* t-hafnium oxide, p-type carriers: PBEsol on HSE06 bands+SOC (remark: The mobility isn't shown to be converged with the carriers' mesh of wavevectors; Its two meshes differ by a factor of 1.5 or more, so the mobility and what follows from it may be far off; At their thermal speed the carriers would travel less than 0.5 nm between collisions, so transport in bands, which the calculation assumes, doesn't hold) 300 K effective mass for conductivity in the a direction 1.8 mₑ, conductivity effective mass along the c axis at 300 K 2.5 mₑ
* SrFe2(SeO3)4 (space group P2/m, No. 10): r2SCAN+U maximum phonon frequency 887 1/cm, phonon band center 354 1/cm, θD (from mean phonon frequency) 679 K, widest phononic band gap 61 1/cm, vibrational energy at 0 K 65.8 meV atom⁻¹, specific heat at constant volume at 298 K 0.513 kJ/(kg K)